Compound & Symmetry & System & Functional & Remark & Result \\
\hline
TiSi2 & Fddd & migration of the silicon vacancy, self-diffusion, a the shortest and c the longest axis, chemical-potential range limited by precipitation of the pure elements or by vacancies forming spontaneously, without other compounds as competing phases & optB86b-vdW on r²SCAN geometries & the same calculation in r2SCAN missed its lab check; diffusion in real samples may be far faster & activation energy of diffusion with equilibrium vacancies (Ti-rich) 2.10 eV; activation energy of diffusion with equilibrium vacancies (Si-rich) 2.93 eV \\
Mo2N & I41/amd & silicon diffusing by the vacancy mechanism, at a Mo lattice site with a paired Mo vacancy, rich limits bounded by the pure elements or by spontaneously forming vacancies, no competing compounds included & optB86b-vdW on r²SCAN geometries & the same calculation in r2SCAN missed its lab check; the host's order may not be its lowest; the perfect host can distort, which makes this less sure; may not be converged with the cell's size; diffusion in real samples may be far faster & activation energy of diffusion with equilibrium vacancies (Mo-rich) 2.62 eV; activation energy of diffusion with equilibrium vacancies (N-rich) 2.37 eV \\
MoSi2 & I4/mmm & gold diffusing by the vacancy mechanism, at a Si lattice site with a paired Si vacancy, rich limits bounded by the pure elements or by spontaneously forming vacancies, no competing compounds included & RPBE on r²SCAN geometries & the same calculation in r2SCAN missed its lab check; may not be converged with the cell's size; diffusion in real samples may be far faster & activation energy of diffusion with equilibrium vacancies (Mo-rich) 2.28 eV; activation energy of diffusion with equilibrium vacancies (Si-rich) 2.97 eV \\
TaSi2 & P6222 & nickel diffusing by the vacancy mechanism, at a Ta lattice site with a paired Ta vacancy, rich limits bounded by the pure elements or by spontaneously forming vacancies, no competing compounds included & PBEsol on r²SCAN geometries & the same calculation in r2SCAN missed its lab check; an upper bound; diffusion in real samples may be far faster & activation energy of diffusion with equilibrium vacancies (Ta-rich) 8.40 eV; activation energy of diffusion with equilibrium vacancies (Si-rich) 6.65 eV \\
TaN & P-6m2 & ruthenium diffusing by the vacancy mechanism, at a Ta lattice site with a paired Ta vacancy, rich limits bounded by the pure elements or by spontaneously forming vacancies, no competing compounds included & PBEsol on r²SCAN geometries & the same calculation in r2SCAN missed its lab check; diffusion in real samples may be far faster & activation energy of diffusion with equilibrium vacancies (Ta-rich) 6.27 eV; activation energy of diffusion with equilibrium vacancies (N-rich) 3.60 eV \\
NbC & Fm-3m & aluminum diffusing by the vacancy mechanism, at a C lattice site with a paired C vacancy, rich limits bounded by the pure elements or by spontaneously forming vacancies, no competing compounds included & optB86b-vdW on r²SCAN geometries & the same calculation in r2SCAN missed its lab check; diffusion in real samples may be far faster & activation energy of diffusion with equilibrium vacancies (Nb-rich) 2.17 eV; activation energy of diffusion with equilibrium vacancies (C-rich) 2.29 eV \\
Ti5Si3 & P63/mcm & cobalt diffusing by the vacancy mechanism, at a Ti lattice site with a paired Ti vacancy, rich limits bounded by the pure elements or by spontaneously forming vacancies, no competing compounds included & optB86b-vdW on r²SCAN geometries & the same calculation in r2SCAN missed its lab check; diffusion in real samples may be far faster & activation energy of diffusion with equilibrium vacancies (Ti-rich) 5.29 eV; activation energy of diffusion with equilibrium vacancies (Si-rich) 4.05 eV \\
NiSi & Pnma & aluminum diffusing by the vacancy mechanism, Si-substitutional, in a pair with V_Si, axes chosen so that c > a > b, rich limits at Δμi = 0 or zero vacancy formation energy, whichever is reached first, without other compounds & optB86b-vdW on r²SCAN geometries & the same calculation in r2SCAN missed its lab check; an upper bound; diffusion in real samples may be far faster & activation energy of diffusion with equilibrium vacancies (Ni-rich) 2.24 eV; activation energy of diffusion with equilibrium vacancies (Si-rich) 3.22 eV \\
WC & P-6m2 & nickel diffusing by the vacancy mechanism, at a C lattice site with a paired C vacancy, rich limits bounded by the pure elements or by spontaneously forming vacancies, no competing compounds included & RPBE on r²SCAN geometries & the same calculation in r2SCAN missed its lab check; diffusion in real samples may be far faster & activation energy of diffusion with equilibrium vacancies (W-rich) 4.08 eV; activation energy of diffusion with equilibrium vacancies (C-rich) 4.49 eV \\
Hf & P63/mmc & Co migration by the vacancy mechanism, on Hf's site, paired with a vacancy of Hf & optB86b-vdW on r²SCAN geometries & the same calculation in r2SCAN missed its lab check on differences between solutes; a lower path may be missing; may be too low, as another hop didn't converge & activation energy of diffusion with equilibrium vacancies 2.97 eV; activation energy of diffusion at a fixed vacancy concentration 0.65 eV \\
Al3Sc & Pm-3m & zinc diffusing by the vacancy mechanism, at an Al lattice site with a paired Al vacancy, rich limits bounded by the pure elements or by spontaneously forming vacancies, no competing compounds included & PBEsol on r²SCAN geometries & the same calculation in r2SCAN missed its lab check; diffusion in real samples may be far faster & activation energy of diffusion with equilibrium vacancies (Al-rich) 2.62 eV; activation energy of diffusion with equilibrium vacancies (Sc-rich) 1.99 eV \\
Ir & Fm-3m & Ti migration by the vacancy mechanism, on Ir's site, paired with a vacancy of Ir & PBEsol on r²SCAN geometries & the same calculation in r2SCAN missed its lab check on differences between solutes; a lower, disordered structure isn't counted & activation energy of diffusion with equilibrium vacancies 4.79 eV; activation energy of diffusion at a fixed vacancy concentration 2.95 eV \\